Computed values

## ordered Hf₀.₅Zr₀.₅MoGe (space group I4mm)
MACE-MPA-0 (machine-learned potential) results
G_VRH: 53.95 GPa
VRH Young's modulus: 146.1 GPa
elastic stiffness constant C11: 212.6 GPa
elastic stiffness constant C12: 195.1 GPa
elastic stiffness constant C13: 106.4 GPa
elastic stiffness constant C33: 267.4 GPa

## CoNiCd2 (space group P4/mmm)
PET-OMat-S (machine-learned potential) results
G_VRH: 34.71 GPa
VRH Young's modulus: 93.83 GPa
elastic stiffness constant C11: 143.1 GPa
elastic stiffness constant C12: 82.99 GPa
elastic stiffness constant C13: 98.09 GPa
elastic stiffness constant C33: 110.1 GPa

## Ta₂Ag (space group P4/nmm)
EAM (force field) results
remark: doubtful: it relaxed to a cell whose proportions differ from the given one's by over 8%
G_VRH: 50.52 GPa
VRH Young's modulus: 136.0 GPa
elastic stiffness constant C11: 188.6 GPa
elastic stiffness constant C12: 127.7 GPa
elastic stiffness constant C13: 128.3 GPa
elastic stiffness constant C33: 176.5 GPa

## ZnTa₂O₆ (space group C2/m)
DFT (PBEsol) results
G_VRH: 46.64 GPa
VRH Young's modulus: 124.4 GPa
polycrystalline Poisson's ratio ν (Hill average): 0.333
longitudinal acoustic velocity (polycrystalline average): 4.845 km s⁻¹
speed of sound (shear waves, polycrystal): 2.423 km s⁻¹

## KGa₂F₇ (space group Cmmm)
PET-MAD-S 1.6 (machine-learned potential) results
remark: doubtful: the cell is unstable against strain in DFT
G_VRH: 34.38 GPa
VRH Young's modulus: 92.47 GPa
polycrystalline Poisson's ratio ν (Hill average): 0.345
longitudinal acoustic velocity (polycrystalline average): 5.831 km s⁻¹
speed of sound (shear waves, polycrystal): 2.837 km s⁻¹
Debye temperature from elastic constants: 413.2 K

## MgCu2WO6 (space group R3)
DFT (PBEsol) results
G_VRH: 52.42 GPa
VRH Young's modulus: 140.6 GPa
elastic stiffness constant C11: 228.4 GPa
elastic stiffness constant C12: 129.8 GPa
elastic stiffness constant C13: 97.94 GPa
elastic stiffness constant C33: 225.3 GPa

## Ca3Ag2 (space group P-3m1)
PET-MAD-S 1.6 (machine-learned potential) results
G_VRH: 13.96 GPa
VRH Young's modulus: 36.61 GPa
elastic stiffness constant C11: 48.48 GPa
elastic stiffness constant C12: 24.58 GPa
elastic stiffness constant C13: 23.80 GPa
elastic stiffness constant C33: 49.94 GPa

## NiIn₂ (space group Fm-3m)
PET-OMAD-S (machine-learned potential) results
G_VRH: 38.62 GPa
VRH Young's modulus: 100.8 GPa
elastic stiffness constant C11: 145.8 GPa
elastic stiffness constant C12: 56.75 GPa
elastic stiffness constant C44: 35.11 GPa
ω_max(Γ) of the simulation cell: 201.3 cm-1